Simulation summary

bare a-HfO2, reaction [C6H6N]* + Ru(tmm)(CO)3 → [C6H6N]Ru(tmm)(CO)2* + CO (Ru(tmm)(CO)3 = tricarbonyl(trimethylenemethane)ruthenium) at a full inhibitor layer of aniline (bound by aniline → C6H6N* + H*; 1.7 per nm²), less one molecule per cell,, 1.19 nm² of surface per supercell
functional: r2SCAN+rVV10
remark: an unconfirmed saddle; one patch of a glass that a learned potential made; the reference layer relaxed to a lower form
Bader charge of the reacting N atom at the transition state: -1.29 e
Bader charge of the reacting Ru atom at the transition state: 0.90 e
Bader charge of the reacting C atom at the transition state: 1.11 e

bare tungsten(110), reaction [C2H6N]* + WF6 → F* + [C2H6N]WF5 at a full inhibitor layer of bis(dimethylamino)dimethylsilane (bound by SiMe2(NMe2)2 → SiC4H12N* + C2H6N*; 1.3 per nm²), 1.48 nm² of surface per supercell
functional: r2SCAN+rVV10
remark: an unconfirmed saddle; other bonds change too
Bader charge of the reacting N atom at the transition state: -1.21 e
Bader charge of the reacting F atom at the transition state: -0.72 e

bare ruthenium(0001), reaction [C3H3N2]* + Ru(tmm)(CO)3 → [C3H3N2]Ru(tmm)(CO)2* + CO (Ru(tmm)(CO)3 = tricarbonyl(trimethylenemethane)ruthenium) at a full inhibitor layer of imidazole (bound by imidazole → C3H3N2* + ½ H2; 4.4 per nm²), 1.57 nm² of surface per supercell
functional: r2SCAN+rVV10
remark: a spectator ligand has slipped on or left its metal; an unconfirmed saddle
Bader charge of the reacting N atom at the transition state: -1.27 e
Bader charge of the reacting Ru atom at the transition state: 0.98 e
Bader charge of the reacting C atom at the transition state: 1.13 e

model Ru native oxide: disordered RuO2 overlayer on Ru(0001), 3.8 OH per nm², reaction C6H6N* + H2 → aniline + H* at a full inhibitor layer of aniline (bound by aniline + OH* → C6H6N* + H2O; 3.8 per nm²), 1.57 nm² of surface per supercell
functional: r2SCAN+rVV10
remark: its electronic state is in doubt; one patch of a glass that a learned potential made
Bader charge of the reacting N atom at the transition state: -1.12 e